Compound; Space group; System; Functional; Remark; Result
reaction 1/2 IrAl(s) + Al(CH3CH(CH2)CH3)3(g) → 1/2 IrAl3(s) + 21/4 C(s) + 27/4 CH4(g); -; -; rev-vdW-DF2; this method missed its lab check, putting depositions too far uphill; "electronic reaction energy ΔEr -3.01 eV; reaction free energy at 200 °C with each gas at 1 bar -6.89 eV; reaction free energy at 300 °C with each gas at 1 bar -7.61 eV; reaction free energy at 400 °C with each gas at 1 bar -8.30 eV"
the reaction Ru(C6H6)(chd)* → Ru(cyclo[CCHCHCHCHCH])(chd)* + H* on Ru(0001) precovered with 7.5 NH per nm²; -; 1.59 nm² cell, chd: 1,3-cyclohexadiene; harmonic transition-state theory on RPBE//rev-vdW-DF2; may be too fast, as any rise to the separated fragments isn't counted; log10 γ (reaction probability per gas-phase collision with the surface, no blocking by the layer, 300 °C) -20.3
a-InGaZnO4 cooled at a rate of 270 × 10¹² K/s; -; "O atom (bonded to 1 In and 2 Ga; 3.08 Å from the defect) at an O vacancy (charge 0; the missing O was bonded to 1 In, 1 Ga and 2 Zn; nearest metals Ga at 1.5 Å, In at 1.9 Å, Zn at 2.2 Å, Zn at 2.5 Å and In at 3.5 Å)"; r2SCAN; "such values missed their lab check; a learned potential made the glass"; "C_Q(¹⁷O) 4.75 MHz; asymmetry parameter of the nuclear quadrupole interaction 0.84"
gaseous TaCl4(NMe2); -; name: tetrachloro(dimethylamido)tantalum; ωB97M-V//ωB97X-D3(BJ); -; "energy change of the cation on relaxation from the neutral geometry -1.17 eV; ΔE_relax (anion, neutral geometry → anion geometry) -0.31 eV"
Pd2Si (palladium silicide); P-62m; O_{i} diffusion, direction of maximum diffusivity [001], in O2 at 1 bar, extrapolated from infinite dilution, compound phases not considered; RPBE + harmonic transition-state theory on rescaled r2SCAN geometries and vibrations; "not checked against measurements; one saddle of the network is mostly a move of host atoms, with an assumed prefactor; reaching this path from the most stable site may cost more"; "base-10 logarithm of the permeability in atoms per meter per second at 100 °C 6.7; base-10 logarithm of the permeability in atoms per meter per second at 400 °C 11.8; base-10 logarithm of the permeability in atoms per meter per second at 800 °C 14.2"
the gas-phase dissociative ionization e⁻ + OsOF4 → OsF4⁺ + O + 2 e⁻; -; -; ωB97M-V//ωB97X-D3(BJ); "not checked against measurements; a ground state's spin is unsure"; thermochemical onset at 0 K 15.89 eV
isolated slab with 6 metal-atom layers built from bulk antipolar Pbca Hf0.5Zr0.5O2 in the (001) orientation; -; layered order with alternate Hf and Zr planes, 10.0 × 5.2 × 5.1 Å reference cell for indices, -3% biaxial lattice strain, no surface passivation; r2SCAN+rVV10; not checked against measurements; "layer-averaged bond length for cation layer 1 (layer 1 outermost, both faces averaged) 2.055 Å; layer-averaged bond length for cation layer 2 (layer 1 outermost, both faces averaged) 2.115 Å; layer-averaged bond length for cation layer 3 (layer 1 outermost, both faces averaged) 2.115 Å"
the reaction TaBr* → Ta* + Br* on Al-terminated Al3Ta(110); -; -; harmonic transition-state theory on rev-vdW-DF2; this method missed its lab check on barriers; "log10(kf/s⁻¹) at 200 °C 3.1; log10(kf/s⁻¹) at 300 °C 4.7; log10(kf/s⁻¹) at 400 °C 5.9; log10 kb (s⁻¹ per site, unit coverages) at 300 °C 10.7"